the mean of r²SCAN and BEEF-vdW run on O adsorbed on monolayer Ni on Cu(111) under +7.5% strain finished: adsorption energy of oxygen at a coverage of 1/4 ML = -2.90 eV, differential O chemisorption energy (1/4 → 1/2 ML) = -2.34 eV, work function change at 1/4 ML = 0.60 eV, out-of-plane O vibration frequency at 1/4 monolayer = 355 cm-1, energy cost of switching the first and second atomic layers with O on the surface = 0.38 eV/atom
PET-MAD (a learned potential) run on O/Pt(111) at +4% strain finished: adsorption energy of oxygen at a coverage of 1/4 ML = -2.41 eV, differential O chemisorption energy (1/4 → 1/2 ML) = -1.84 eV, E_ads(O) from 1/2 to 1 ML = -0.918 eV, out-of-plane O vibration frequency at 1/4 monolayer = 392 cm-1
the mean of r²SCAN and BEEF-vdW run on oxygen on Ir(111) at +2.6% strain finished: adsorption energy of oxygen at a coverage of 1/4 ML = -1.81 eV, work function change at 1/4 ML = 0.10 eV, out-of-plane O vibration frequency at 1/4 monolayer = 435 cm-1, energy cost of switching the first and second atomic layers with O on the surface = 0.00 eV/atom
PET-MAD (a learned potential) run on oxygen adlayer on a Th(111) slab at +2% strain with the second metal layer replaced by Pb finished: adsorption energy of oxygen at a coverage of 1/4 ML = -7.05 eV, differential O chemisorption energy (1/4 → 1/2 ML) = -6.73 eV, E_ads(O) from 1/2 to 1 ML = -6.86 eV, out-of-plane O vibration frequency at 1/4 monolayer = 411 cm-1
the mean of r²SCAN and BEEF-vdW run on O adsorbed on monolayer Re on W(110) under -0.7% strain finished: adsorption energy of oxygen at a coverage of 1/4 ML = -3.39 eV, differential O chemisorption energy (1/4 → 1/2 ML) = -3.17 eV, E_ads(O) from 1/2 to 1 ML = -2.63 eV, work function change at 1/4 ML = 0.21 eV, out-of-plane O vibration frequency at 1/4 monolayer = 506 cm-1, energy cost of switching the first and second atomic layers with O on the surface = -0.12 eV/atom
PET-MAD (a learned potential) run on oxygen adlayer on an Al(111) slab at +8% strain with the second metal layer replaced by Mg finished: adsorption energy of oxygen at a coverage of 1/4 ML = -5.30 eV, differential O chemisorption energy (1/4 → 1/2 ML) = -5.74 eV, E_ads(O) from 1/2 to 1 ML = -6.43 eV, out-of-plane O vibration frequency at 1/4 monolayer = 287 cm-1
r²SCAN (our DFT code) run on atomic oxygen on the Re monolayer supported on Ir/Pd(111) at a strain of -3.5% finished: adsorption energy of oxygen at a coverage of 1/4 ML = -3.33 eV, differential O chemisorption energy (1/4 → 1/2 ML) = -3.34 eV, E_ads(O) from 1/2 to 1 ML = -3.08 eV, out-of-plane O vibration frequency at 1/4 monolayer = 554 cm-1
the mean of r²SCAN and BEEF-vdW run on O adsorbed on monolayer Pt on Ag(111) under +3% strain finished: adsorption energy of oxygen at a coverage of 1/4 ML = -1.89 eV, differential O chemisorption energy (1/4 → 1/2 ML) = -1.20 eV, E_ads(O) from 1/2 to 1 ML = 0.386 eV, work function change at 1/4 ML = -0.10 eV, out-of-plane O vibration frequency at 1/4 monolayer = 301 cm-1, energy cost of switching the first and second atomic layers with O on the surface = 0.36 eV/atom
BEEF-vdW (VASP) run on O/Cu(111) at -2% strain finished: adsorption energy of oxygen at a coverage of 1/4 ML = -1.27 eV, differential O chemisorption energy (1/4 → 1/2 ML) = 0.0809 eV, E_ads(O) from 1/2 to 1 ML = 1.44 eV, work function change at 1/4 ML = 1 eV, out-of-plane O vibration frequency at 1/4 monolayer = 455 cm-1
the mean of r²SCAN and BEEF-vdW run on oxygen on a monolayer of Ru on Ir on Ru(0001) at +4% strain finished: adsorption energy of oxygen at a coverage of 1/4 ML = -3.02 eV, differential O chemisorption energy (1/4 → 1/2 ML) = -2.46 eV, E_ads(O) from 1/2 to 1 ML = -1.99 eV, work function change at 1/4 ML = 0.23 eV, out-of-plane O vibration frequency at 1/4 monolayer = 441 cm-1, energy cost of switching the first and second atomic layers with O on the surface = 0.29 eV/atom
HSE06 (our DFT code) run on oxygen on Re(0001) finished: adsorption energy of oxygen at a coverage of 1/4 ML = -3.80 eV, differential O chemisorption energy (1/4 → 1/2 ML) = -3.78 eV
r²SCAN (VASP) run on oxygen on W(110) at +2% strain finished: adsorption energy of oxygen at a coverage of 1/4 ML = -4.38 eV, differential O chemisorption energy (1/4 → 1/2 ML) = -4.31 eV, E_ads(O) from 1/2 to 1 ML = -3.72 eV, out-of-plane O vibration frequency at 1/4 monolayer = 500 cm-1
PET-MAD (a learned potential) run on O adsorbed on monolayer Ni on Fe(110) finished: adsorption energy of oxygen at a coverage of 1/4 ML = -3.44 eV, differential O chemisorption energy (1/4 → 1/2 ML) = -2.21 eV, E_ads(O) from 1/2 to 1 ML = -0.619 eV, out-of-plane O vibration frequency at 1/4 monolayer = 439 cm-1
BEEF-vdW (Quantum ESPRESSO, free layers: 2, layers: 4) run on O/Al(111) at +9% strain finished: adsorption energy of oxygen at a coverage of 1/4 ML = -4.23 eV, work function change at 1/4 ML = -0.16 eV
r²SCAN (VASP) run on O/Ti(0001) at -3% strain finished: adsorption energy of oxygen at a coverage of 1/4 ML = -6.29 eV, differential O chemisorption energy (1/4 → 1/2 ML) = -5.83 eV, E_ads(O) from 1/2 to 1 ML = -5.11 eV, work function change at 1/4 ML = -0.17 eV, out-of-plane O vibration frequency at 1/4 monolayer = 482 cm-1
PET-MAD (a learned potential) run on oxygen on Ac(111) at -4.8% strain finished: adsorption energy of oxygen at a coverage of 1/4 ML = -6.27 eV, differential O chemisorption energy (1/4 → 1/2 ML) = -6.23 eV, E_ads(O) from 1/2 to 1 ML = -6.21 eV, out-of-plane O vibration frequency at 1/4 monolayer = 308 cm-1
BEEF-vdW (Quantum ESPRESSO, free layers: 2, layers: 4, spin orbit: False) run on atomic oxygen on the Pb–Pb–Y(0001) surface strained by +5.5% finished: adsorption energy of oxygen at a coverage of 1/4 ML = -1.83 eV, work function change at 1/4 ML = 0.098 eV, out-of-plane O vibration frequency at 1/4 monolayer = 199 cm-1
r²SCAN (VASP) run on oxygen on Mo(110) finished: adsorption energy of oxygen at a coverage of 1/4 ML = -4.31 eV, differential O chemisorption energy (1/4 → 1/2 ML) = -4.13 eV, E_ads(O) from 1/2 to 1 ML = -3.51 eV, out-of-plane O vibration frequency at 1/4 monolayer = 491 cm-1
BEEF-vdW (VASP, free layers: 2, k points: 12, layers: 4) run on O/Ru(0001) at -4.8% strain finished: adsorption energy of oxygen at a coverage of 1/4 ML = -2.43 eV, differential O chemisorption energy (1/4 → 1/2 ML) = -1.93 eV, E_ads(O) from 1/2 to 1 ML = -1.05 eV, work function change at 1/4 ML = 0.37 eV, out-of-plane O vibration frequency at 1/4 monolayer = 512 cm-1
HSE06 (VASP, free layers: 2, layers: 6) run on O/Hf(0001) at +1.5% strain finished: adsorption energy of oxygen at a coverage of 1/4 ML = -6.45 eV
BEEF-vdW (Quantum ESPRESSO) run on cobalt (0001) surface with adsorbed O atoms finished: adsorption energy of oxygen at a coverage of 1/4 ML = -2.62 eV, differential O chemisorption energy (1/4 → 1/2 ML) = -1.65 eV, E_ads(O) from 1/2 to 1 ML = -0.893 eV, work function change at 1/4 ML = 0.68 eV, out-of-plane O vibration frequency at 1/4 monolayer = 497 cm-1
r²SCAN (VASP, free layers: 2, k points: 12, layers: 4) run on atomic oxygen on the Re monolayer supported on Pt/Au(111) at a strain of +4% finished: adsorption energy of oxygen at a coverage of 1/4 ML = -4.49 eV, differential O chemisorption energy (1/4 → 1/2 ML) = -3.66 eV, E_ads(O) from 1/2 to 1 ML = -2.48 eV, out-of-plane O vibration frequency at 1/4 monolayer = 386 cm-1
HSE06 (our DFT code) run on oxygen adlayer on a Rh(111) slab at -2.5% strain with the second metal layer replaced by Ir finished: adsorption energy of oxygen at a coverage of 1/4 ML = -1.83 eV, differential O chemisorption energy (1/4 → 1/2 ML) = -1.22 eV, E_ads(O) from 1/2 to 1 ML = -0.0226 eV, work function change at 1/4 ML = 1.14 eV
PET-MAD (a learned potential) run on O/Rh(1 ML)/Pd/Ir(111) finished: adsorption energy of oxygen at a coverage of 1/4 ML = -3.34 eV, differential O chemisorption energy (1/4 → 1/2 ML) = -2.68 eV, E_ads(O) from 1/2 to 1 ML = -1.54 eV, out-of-plane O vibration frequency at 1/4 monolayer = 505 cm-1
HSE06 (our DFT code) run on tantalum (110) surface with adsorbed O atoms finished: adsorption energy of oxygen at a coverage of 1/4 ML = -5.29 eV, differential O chemisorption energy (1/4 → 1/2 ML) = -4.99 eV, E_ads(O) from 1/2 to 1 ML = -4.02 eV, work function change at 1/4 ML = -0.43 eV
r²SCAN (our DFT code) run on O adsorbed on monolayer Cu on Ir(111) finished: adsorption energy of oxygen at a coverage of 1/4 ML = -2.28 eV, differential O chemisorption energy (1/4 → 1/2 ML) = -1.21 eV, E_ads(O) from 1/2 to 1 ML = 0.164 eV, work function change at 1/4 ML = 0.86 eV, out-of-plane O vibration frequency at 1/4 monolayer = 427 cm-1
r²SCAN (our DFT code) run on oxygen on Sc(0001) at -4% strain finished: adsorption energy of oxygen at a coverage of 1/4 ML = -6.58 eV, out-of-plane O vibration frequency at 1/4 monolayer = 335 cm-1
the mean of r²SCAN and BEEF-vdW run on O adsorbed on monolayer Tc on Ir(111) under +4.5% strain finished: adsorption energy of oxygen at a coverage of 1/4 ML = -4.02 eV, differential O chemisorption energy (1/4 → 1/2 ML) = -3.65 eV, E_ads(O) from 1/2 to 1 ML = -3.17 eV, work function change at 1/4 ML = 0.02 eV, out-of-plane O vibration frequency at 1/4 monolayer = 462 cm-1, energy cost of switching the first and second atomic layers with O on the surface = 0.36 eV/atom
r²SCAN (VASP, four layers) run on O adsorbed on monolayer Mo on Pt(111) under +7% strain finished: adsorption energy of oxygen at a coverage of 1/4 ML = -4.92 eV, differential O chemisorption energy (1/4 → 1/2 ML) = -4.72 eV, E_ads(O) from 1/2 to 1 ML = -4.10 eV
r²SCAN (our DFT code) run on O adsorbed on monolayer Ag on Ir(111) under -2% strain finished: adsorption energy of oxygen at a coverage of 1/4 ML = -0.294 eV, work function change at 1/4 ML = 1.37 eV
HSE06 (our DFT code) run on O adsorbed on monolayer Rh on Ru(0001) under +4% strain finished: adsorption energy of oxygen at a coverage of 1/4 ML = -2.13 eV, work function change at 1/4 ML = 0.50 eV
r²SCAN (VASP) run on O adsorbed on monolayer Pb on Sc(0001) under +0.8% strain finished: adsorption energy of oxygen at a coverage of 1/4 ML = -0.877 eV, differential O chemisorption energy (1/4 → 1/2 ML) = -1.00 eV, E_ads(O) from 1/2 to 1 ML = -1.17 eV, work function change at 1/4 ML = 0.22 eV, out-of-plane O vibration frequency at 1/4 monolayer = 313 cm-1